Q: What does r2SCAN-D4//ωB97X-D3(BJ) give for dissociative electron capture by gaseous Si(SiH$_3$)F to give Si(SiH$_3$)⁻ and atomic fluorine (remark: not checked against measurements)?
A: The thermochemical threshold energy at 0 K is 3.91 eV.

Task: estimate the B2GP-PLYP-D3(BJ)//ωB97X-D3(BJ) result for dissociative electron attachment to gas-phase SbCl$_2$I yielding Cl⁻ and SbClI (remark: not checked against measurements).
Answer: thermochemical threshold energy at 0 K -0.27 eV

Task: estimate the r2SCAN-D4//ωB97X-D3(BJ) result for electron-impact ion-pair formation from gas-phase FeOF giving FeF⁺ and O⁻ (remark: not checked against measurements; a ground state's spin is unsure).
Answer: thermochemical threshold energy at 0 K 11.72 eV

Task: estimate the r2SCAN-D4//ωB97X-D3(BJ) result for the gas-phase dissociative ionization e⁻ + PCl2(NHMe) → PCl2 + NHMe⁺ (rearranged) + 2 e⁻ (remark: not checked against measurements).
Answer: thermochemical threshold energy at 0 K 9.22 eV